Calculated properties

H2KO2P (space group C2/c, no. 15), germanium at the phosphorus position, on 1 of 4 sublattice sites / GGA-PBEsol / net magnetic moment of the simulation cell (spin only): 1 Bohr magnetons / largest local spin magnetic moment μ_spin: 0.240 Bohr magnetons
CdO3SnZn (space group P2_1/m, no. 11), copper at the zinc position, on 1 of 4 sublattice sites / BLYP+D3 / net magnetic moment of the simulation cell (spin only): 1 Bohr magnetons / largest local spin magnetic moment μ_spin: 0.493 Bohr magnetons
elpasolite BiCl6Cs2Na, neutral interstitial bismuth, periodic cell with 30 atoms / HSE06 (remark: doubtful) / net magnetic moment of the simulation cell (spin only): 0.000 Bohr magnetons / largest local spin magnetic moment μ_spin: 0.150 Bohr magnetons
TiGe3O8 (space group P2/m), neutral Ge vacancy (site 1 of 2), 48-atom cell / HSE06 (remark: doubtful) / net magnetic moment of the simulation cell (spin only): 4 Bohr magnetons
In4Ga4Se7Te (space group Pm), Pb substituting for In (site 1 of 4), 12.5% Pb / HSE06+D3(BJ) (remark: doubtful) / net magnetic moment of the simulation cell (spin only): 0.500 Bohr magnetons / largest local spin magnetic moment μ_spin: 0.086 Bohr magnetons
Al4O7V (space group Cmcm, no. 63), neutral interstitial oxygen, periodic cell with 24 atoms / GGA-PBEsol / net magnetic moment of the simulation cell (spin only): 4 Bohr magnetons / largest local spin magnetic moment μ_spin: 1.835 Bohr magnetons
KO3Ta (space group Pm-3m, no. 221), niobium at the potassium position, on 1 of 8 sublattice sites / r²SCAN (remark: doubtful: the moment doesn't fit the electron count, so bands are partly filled on this k-mesh) / net magnetic moment of the simulation cell (spin only): 0.977 Bohr magnetons / largest local spin magnetic moment μ_spin: 0.866 Bohr magnetons
O4Sn3 (space group P2_1/c, no. 14), copper at the tin position (6-fold site), on 1 of 12 sublattice sites / LDA (remark: doubtful) / net magnetic moment of the simulation cell (spin only): 0.000 Bohr magnetons / largest local spin magnetic moment μ_spin: 0.000 Bohr magnetons
Sr3ZrFe2O9 (space group P-3m1), neutral Sr vacancy (site 1 of 2), 45-atom cell / HSE12s / net magnetic moment of the simulation cell (spin only): 22 Bohr magnetons / largest local spin magnetic moment μ_spin: 3.759 Bohr magnetons
cubic Mg2Si, sulfur at the silicon position, on 1 of 16 sublattice sites / r²SCAN (remark: doubtful: the moment doesn't fit the electron count, so bands are partly filled on this k-mesh) / net magnetic moment of the simulation cell (spin only): 0.507 Bohr magnetons / largest local spin magnetic moment μ_spin: 0.011 Bohr magnetons
GeO6Sr2Zr (space group Fm-3m, no. 225), bismuth at the germanium position, on 1 of 4 sublattice sites / TASK (remark: doubtful: the cell's symmetry or starting geometry may have kept it from a lower structure) / net magnetic moment of the simulation cell (spin only): 0.407 Bohr magnetons / largest local spin magnetic moment μ_spin: 0.112 Bohr magnetons
beta-N4Si3, iridium at the silicon position, on 1 of 18 sublattice sites / mBJ / net magnetic moment of the simulation cell (spin only): 1 Bohr magnetons / largest local spin magnetic moment μ_spin: 0.581 Bohr magnetons
La2MgO6Ti (space group C2/m, no. 12), fluorine at the oxygen position (5-fold site), on 1 of 18 sublattice sites / r²SCAN / net magnetic moment of the simulation cell (spin only): 1 Bohr magnetons / largest local spin magnetic moment μ_spin: 0.245 Bohr magnetons
GeN2OSi (space group Cc, no. 9), gallium at the silicon position, Ga doping level: 16.7% / LDA / net magnetic moment of the simulation cell (spin only): 1 Bohr magnetons / largest local spin magnetic moment μ_spin: 0.118 Bohr magnetons
N2S3Cl2, As substituting for S (site 3 of 3) in a sheet, 1 in 15 / r²SCAN+D4 / net magnetic moment of the simulation cell (spin only): 1 Bohr magnetons / largest local spin magnetic moment μ_spin: 0.151 Bohr magnetons
Ba2LaO6Ru (space group P-1, no. 2), scandium at the barium position, on 1 of 6 sublattice sites / WC (remark: not the ground state) / net magnetic moment of the simulation cell (spin only): 8 Bohr magnetons / largest local spin magnetic moment μ_spin: 1.753 Bohr magnetons
AgCuBiO4 (space group Imma), neutral Bi-on-Cu antisite, 28-atom cell / HSEsol / net magnetic moment of the simulation cell (spin only): 3.117 Bohr magnetons / largest local spin magnetic moment μ_spin: 0.715 Bohr magnetons
Co3Fe (space group I4/mmm, no. 139), neutral oxygen in an interstitial position, periodic cell with 32 atoms / HSE06 (remark: doubtful) / net magnetic moment of the simulation cell (spin only): 69.35 Bohr magnetons
Ga2Te5 (space group I4/m, no. 87), vanadium at the tellurium position (3-fold site), on 1 of 20 sublattice sites / r²SCAN+rVV10 / net magnetic moment of the simulation cell (spin only): 3 Bohr magnetons / largest local spin magnetic moment μ_spin: 2.548 Bohr magnetons
Hf4S10Ti (space group P-3m1, no. 164), niobium at the titanium position, on 1 of 4 sublattice sites / rVV10 (remark: doubtful) / net magnetic moment of the simulation cell (spin only): 1 Bohr magnetons / largest local spin magnetic moment μ_spin: 0.373 Bohr magnetons
Mg3O8Sn5 (space group P4mm, no. 99), gallium at the tin position (site 1 of 4), on 1 of 10 sublattice sites / rVV10 / net magnetic moment of the simulation cell (spin only): 1 Bohr magnetons / largest local spin magnetic moment μ_spin: 0.116 Bohr magnetons
chalcopyrite AgInSe2, rhenium at the silver position, on 1 of 10 sublattice sites / r²SCAN (remark: doubtful) / net magnetic moment of the simulation cell (spin only): 0.250 Bohr magnetons / largest local spin magnetic moment μ_spin: 0.115 Bohr magnetons
Ca2H6LiTc (space group Fm-3m, no. 225), iron at the technetium position, on 1 of 4 sublattice sites / GGA-PBEsol / net magnetic moment of the simulation cell (spin only): 1 Bohr magnetons / largest local spin magnetic moment μ_spin: 0.640 Bohr magnetons
YInAl6N8 (space group Pm), neutral Al vacancy (site 2 of 6), 32-atom cell / GGA-PBEsol / net magnetic moment of the simulation cell (spin only): 1.017 Bohr magnetons / largest local spin magnetic moment μ_spin: 0.485 Bohr magnetons